Simulation summary

* 4H-SiC [P63mc], B on Si's site next to interstitial C, 4H polytype, charge 0, spin 1/2, on the hexagonal site of Si, about Cs symmetry, nucleus: C with 1 C at 1.52 Å and 3 Si at 1.84 to 1.94 Å, 1.52 Å from the atom with the most spin: HSE06 hybrid DFT principal ¹³C hyperfine coupling constant of smallest magnitude -22.8 MHz, intermediate-magnitude principal value of the ¹³C hyperfine tensor -23.9 MHz, ¹³C hyperfine principal value A<sub>zz</sub> (largest in magnitude) -26.2 MHz, core-polarization contribution to the ¹³C isotropic hyperfine coupling constant 2.55 MHz